DFT results

Within PBEsol ΔSCF on r2SCAN+rVV10 geometries, a surface Si atom (bonded to H and 2 Si, and to F of the adsorbate; 0.1 Å above the adsorbate-free surface's top heavy atom) beside reacted hexafluorobutadiene (split into C4F5 (on Si) and F (on Si)) on dimerized Si(100) (2×1) with a monolayer of H, one on each dimer atom (coverage 0.85 × 10¹⁴ cm⁻²) (remark: its lab check passed, but had no case like this; other products may be lower) is found to have a core-level Si 2p3/2 binding energy (from the vacuum level of the adsorbate-free surface, calibrated to one measured line) of 105.26 eV and a core-level Si 2p3/2 binding-energy shift (relative to the substrate's own line) of 1.27 eV.